First-principles data

According to HSE06, La3Ga2 (space group #139) (+1.5% equibiaxial strain in (001)) has a theoretical band gap of 0.0 eV. At the PBEsol level, Al5P2AsSb2 (space group I-4m2) shows a theoretical band gap of 0.7 eV. According to r²SCAN, ordered In0.75Al0.25As0.5P0.5 (space group #156) has a theoretical band gap of 1.0 eV. At the MS0 level, ordered Ge0.25Sn0.5Si0.25O2 (space group #35) (using the HfSn2SiO8 cell parameters) shows a theoretical band gap of 1.3 eV.